{"formula": "trigonal Cd2 Se1 Te5 Zn4", "sg": "P3m1", "xc": "PET-OMAD-S (machine-learned potential)", "bulk elastic modulus [GPa]": 46}
{"formula": "tetragonal Ba1 Mg1 Sb1", "sg": "I4/mmm", "xc": "GGA-PBEsol", "bulk elastic modulus [GPa]": 35}
{"formula": "monoclinic Ge1 Pt2 Si3", "sg": "Pm", "xc": "MACE-MPA-0 (machine-learned potential)", "bulk elastic modulus [GPa]": 153}
{"formula": "CoNi2Fe3", "sg": "C2/m", "xc": "EAM (force field)", "bulk elastic modulus [GPa]": 140}
{"formula": "tetragonal Nb1 Pt1", "sg": "P4/mmm", "xc": "BEEF-vdW", "bulk elastic modulus [GPa]": 221}
{"formula": "trigonal Al2 As6 B1 Ga3", "sg": "P3m1", "xc": "PET-OMAD-S (machine-learned potential)", "bulk elastic modulus [GPa]": 72}
{"formula": "rhombohedral I6 K1 La1 Na2", "sg": "R3", "xc": "PET-MAD-S 1.6 (machine-learned potential)", "bulk elastic modulus [GPa]": 13}
{"formula": "HfTi2Cu2NiAl3", "sg": "Amm2", "xc": "GGA-PBEsol", "bulk elastic modulus [GPa]": 143}
{"formula": "Lu2HfO5", "sg": "Cmcm", "xc": "PET-MAD-S 1.6 (machine-learned potential)", "bulk elastic modulus [GPa]": 149}
{"formula": "monoclinic Al2 Pd2 Sc1", "sg": "C2/m", "xc": "PET-MAD-S 1.6 (machine-learned potential)", "bulk elastic modulus [GPa]": 101}
{"formula": "cubic Ga1 Lu1 Ni4", "sg": "F-43m", "xc": "HSE", "bulk elastic modulus [GPa]": 154}
{"formula": "tetragonal Hf2 Sb3 Sn1", "sg": "P-4m2", "xc": "PET-OMAD-S (machine-learned potential)", "bulk elastic modulus [GPa]": 92}
{"formula": "triclinic Al2 Cl2 S1 Se1", "sg": "P-1", "xc": "MACE-MPA-0+D3(BJ) (machine-learned potential)", "bulk elastic modulus [GPa]": 18}
{"formula": "tetragonal Cd1 Sn4 Te5", "sg": "I4/m", "xc": "r²SCAN", "bulk elastic modulus [GPa]": 45}
{"formula": "tetragonal Au1 Hf1 Ti1", "sg": "P4/nmm", "xc": "SevenNet-0 (machine-learned potential)", "remark": "doubtful: it relaxed to a cell whose proportions differ from the given one's by over 8%", "bulk elastic modulus [GPa]": 129}
{"formula": "monoclinic Pt2 S2 Sn1 Te4", "sg": "C2/m", "xc": "rVV10", "bulk elastic modulus [GPa]": 47}